Simulation summary

1. carbon-hydrogen glass (95 at.% C and 5 at.% H, 3.457 g/cm3): r2SCAN+rVV10 (remark: a learned potential made the glass; the glass is under strong stress; this method failed its lab check; its conductivities tend to be low) Allen-Feldman thermal conductivity at 300 K 2.73 W/(m K), thermal diffusivity at 300 K 1.42 mm²/s
2. Si0.84Al0.16O1.92 glass: r2SCAN+rVV10 (remark: a learned potential made the glass; this method failed its lab check; its conductivities tend to be low) Allen-Feldman thermal conductivity at 300 K 0.938 W/(m K), thermal diffusivity at 300 K 0.546 mm²/s